Computed values

| crystal | symmetry | theory | remark | energy of mixing from HfSnS4 and HfSnSe4 in the Pc structure [meV/atom] |
|---|---|---|---|---|
| SnHfSe2S2 | P1, No. 1 | TPSS | doubtful: it includes the strain energy of another functional's geometry | 15.02 |